{"formula": "layer of B adatoms on the (111) surface of Pt", "case": "lateral cell area: 1.29 nm²", "xc": "rev-vdW-DF2", "remark": "the surface itself rearranges; lies above a mixture of thinner and denser layers in rev-vdW-DF2; may be far too high, as forms that rebuild the surface were set aside", "Φ at 11.7 adsorbates per nm² [eV]": 5.45, "mean Bader charge per adsorbate at 11.7 per nm² [e]": 0.46, "Φ at 16.3 adsorbates per nm² [eV]": 5.36, "mean Bader charge per adsorbate at 16.3 per nm² [e]": 0.34}
{"formula": "CO(ads) on δ-Ni2Si(100), Ni termination, axes chosen so that b < a < c", "case": "lateral cell area: 1.05 nm²", "xc": "rev-vdW-DF2", "Φ at 1.0 adsorbates per nm² [eV]": 5.13, "mean Bader charge per adsorbate at 1.0 per nm² [e]": -0.18, "Φ at 3.8 adsorbates per nm² [eV]": 5.56, "mean Bader charge per adsorbate at 3.8 per nm² [e]": -0.16, "Φ at 5.7 adsorbates per nm² [eV]": 5.70, "mean Bader charge per adsorbate at 5.7 per nm² [e]": -0.16}
{"formula": "PtAl", "sg": "P213, cubic", "case": "freestanding [110]-oriented nanowire, 1.5 nm in diameter,, 84 atoms per unit cell, composition Al42Pt42", "xc": "RPBE on rescaled r2SCAN geometries", "remark": "this method missed its lab check on elements' work functions", "work function [eV]": 4.45}
{"formula": "an adlayer of atomic N on Si-terminated IrSi(011) (axes b < a < c)", "case": "1.57 nm² cell", "xc": "rev-vdW-DF2", "Φ at 0.6 adsorbates per nm² [eV]": 5.00, "mean Bader charge per adsorbate at 0.6 per nm² [e]": -1.28}